Calculated properties

Crystal & Symmetry & System & Theory & Remark & Result \\
\hline
A15 Zr3Au & Pm-3n & (110) surface, ending in half a plane of Au over Zr & r2SCAN meta-GGA & - & isotropic part of the surface stress tensor (positive for tension) 1.8 N/m \\
Ba3SrZn2W2O12 & R3m & Ba on Sr's site, in the growth that favours it most & r2SCAN with HSE06 band edges & further charges may be stable & E_form at the VBM (q = 0) 0.04 eV \\
orthorhombic KCuS & Pnma & K antisite on the Cu site, optimal growth conditions for forming the defect & r2SCAN+rVV10 with HSE06 band edges & - & defect formation energy at mid-gap 0.86 eV \\
tetragonal Sr2IrPd3Sn4 (100) surface & P-4m2 & terminated by SrPd2Sn2 over SrIrPdSn2 and, on the other side, terminated by SrIrPdSn2 over SrPd2Sn2 & r2SCAN meta-GGA & - & surface energy averaged over both terminations 0.88 J/m2; average tensile surface stress (τ11 + τ22)/2 1.2 N/m \\
tetragonal ScV2Ga4 (101) surface & I4/mmm & terminated by 2 Ga over V & r2SCAN meta-GGA & - & specific surface energy 1.52 J/m2 \\
monoclinic LiMn2O4 (001) surface & C2/m & terminated by a half layer of Mn over Li, from the bulk band edges & HSE06 hybrid DFT & - & valence band maximum below the vacuum level 4.65 eV \\
trigonal BaAg2MnV2O8 (10-10) surface & P-3 & terminated by O (out of AgVO2) over AgVO (out of AgVO2) and O & r2SCAN+U & - & E − E_VBM of occupied surface states 0.44 eV; isotropic part of the surface stress tensor (positive for tension) 1.7 N/m \\
La2CuGaSe5 & Cmc21 & interstitial H & HSE06 hybrid DFT & - & (+/−) charge transition level above the VBM 1.26 eV; (+/−) charge transition level below the CBM 0.14 eV \\